Calculated properties

Calculations on pyridine on clean Ni(100) (non-dissociative adsorption, θ = 1.04 nm⁻²) with vdW-DF2 yield a length of the shortest adsorbate-to-surface N-Ni bond of 1.99 Å.